DFT results

1. B4AsP3 (space group I-42m): r²SCAN mean atomic volume 12 Å3/atom
2. half-Heusler TiPtSn, temperature: 300: Boltzmann equation in r²SCAN mean phonon thermal conductivity at room temperature calculated with the r2SCAN functional 18.9 W/(m·K), minimum over directions of the lattice thermal conductivity κl at room temperature from r2SCAN Boltzmann transport 18.92 W/(m·K), max-to-min anisotropy ratio of the phonon thermal conductivity at room temperature from r²SCAN BTE calculations 1.00, mean phonon Γ/ω at room temperature (r2SCAN BTE) 0.54 %, fraction of the phonon thermal conductivity carried by interband tunneling at room temperature (r2SCAN BTE) 0.40 %
3. Na3CaCrRe3B8P16 (space group R3m), (0001) surface, no spin: r²SCAN γ_surf 1.0 J/m^2
4. Rb2SnSiTe4 (space group P2_1/c): r²SCAN+rVV10 net magnetization 0.0 μ_B/atom